Simulation summary

Within r²SCAN, Cs4Sr4P2BiAs (I4mm, #107) is found to have a direction-averaged optical dielectric constant of 5.531 and an isotropically averaged refractive index n(λ → ∞) of 2.352. Within SG4, ZnBeTe2 (Pmn2_1, #31) is found to have a direction-averaged optical dielectric constant of 8.374 and an isotropically averaged refractive index n(λ → ∞) of 2.894. SeO2 (P4_12_12, #92) was studied in AM05, where its direction-averaged optical dielectric constant equals 4.824, its isotropically averaged refractive index n(λ → ∞) equals 2.196 and its extraordinary minus ordinary refractive index equals 0.131. In the lab, SeO2 (P42/mbc) shows a refractive index of 1.76 (at 589 nm) and a size of the birefringence of 0.03 (at 589 nm). SbGaF6 (R-3, #148) was studied in EV93, where its direction-averaged optical dielectric constant equals 2.709, its isotropically averaged refractive index n(λ → ∞) equals 1.646 and its extraordinary minus ordinary refractive index equals 0.024. Within GGA-PBEsol, CuScSe2 (I-42d) (remark: doubtful) is found to have a direction-averaged optical dielectric constant of 9.277 and an isotropically averaged refractive index n(λ → ∞) of 3.046. Within GGA-PBEsol, ZnGa2SnN4 (I-4) (remark: doubtful) is found to have a direction-averaged optical dielectric constant of 7.306, an isotropic average of the lattice thermal conductivity tensor at 300 K of 61.26 W m-1 K-1, an in-plane (⊥ c) lattice thermal conductivity at 300 K of 61.04 W m-1 K-1, a κph ∥ c at 300 K of 61.69 W m-1 K-1, an orientation-averaged phonon thermal conductivity at 300 K for isotopically pure material of 68.98 W m-1 K-1 and an isotropically averaged refractive index n(λ → ∞) of 2.703. Within r²SCAN, Rb2NaRhBr6 (P-3m1) is found to have a direction-averaged optical dielectric constant of 3.147 and an isotropically averaged refractive index n(λ → ∞) of 1.774. Within GGA-PBEsol, BaSrPtO3 (C2/m) (remark: doubtful) is found to have a direction-averaged optical dielectric constant of 6.343 and an isotropically averaged refractive index n(λ → ∞) of 2.518.